Within r²SCAN+rVV10, Pd (111)/ZnTiO3 (10-14) is found to have a closest atomic contact across the interface of 2.00 Å and an interface dipole barrier of -0.17 eV.
Pnma Co2Si(001) on P-3m1 HfS2(0001) was studied in r²SCAN+rVV10 (remark: this method failed a lab check: work of separation), where its work of separation equals 0.88 J m⁻².
amorphous Al0.5Si0.5O0.39N0.91 on Si was studied in r²SCAN with hybrid band edges (remark: a learned potential made the glass; this method failed its lab check), where its conduction-edge offset (Al0.5Si0.5O0.39N0.91 relative to Si) equals 1.437 eV and its valence-edge offset (hole barrier) equals 2.355 eV.
Within r²SCAN with HSE06 band edges, VNi3 on InAlAs2(001) (remark: this method failed its lab check) is found to have an n-type SBH of 0.60 eV and a p-type SBH of 0.76 eV.
LaP (100)/NdN (100) was studied in r²SCAN+rVV10, where its work of separation equals 0.97 J m⁻², its closest atomic contact across the interface equals 1.77 Å and its interface dipole barrier equals 0.40 eV.
Within r²SCAN with HSE06 band edges, the NiP–Si (111) interface (remark: this method failed its lab check) is found to have an n-type SBH of 0.59 eV and a p-type SBH of 0.53 eV.
Within r²SCAN with HSE06 band edges, the Er–4H-SiC (000-1) interface (remark: this method failed its lab check; 4f levels left out) is found to have an n-type SBH of 2.16 eV and a p-type SBH of 0.98 eV. Measurements on Er on SiC (6H) find a Schottky barrier for electrons of 1.2 eV (single crystal, (0001) face, 298 K, n-type, Si-face, XPS).
an Ag3Ni gate electrode on a-HfO2 was studied in r2SCAN (remark: a learned potential made the glass; this method failed a lab check: effective work function on HfO₂), where its Φ_m,eff equals 4.142 eV.
Within r²SCAN+rVV10, Ni(111) on BaO-ended BaSnO3(001) (cubic perovskite structure) is found to have a separation between the metal and substrate slabs of 2.50 Å.
Within r²SCAN with HSE06 band edges, LaOs2 on Si(111) (remark: this method failed its lab check) is found to have an n-type SBH of 0.58 eV and a p-type SBH of 0.53 eV.
Im-3m Mo(110) on P21/m MoTe2(001) was studied in r²SCAN+rVV10, where its work of separation equals 1.73 J m⁻², its closest atomic contact across the interface equals 2.65 Å and its work function difference (Mo minus MoTe2) equals -0.18 eV.
Within r²SCAN with HSE06 band edges, the ScRu–InGaP2 (001) interface (remark: this method failed its lab check) is found to have an n-type SBH of 0.46 eV and a p-type SBH of 1.27 eV.